| Compound | Theory | Total energy with respect to the Pca21 structure [meV per atom] |
|---|---|---|
| m-HfO₂ | DFT (LDA) | -12.38 |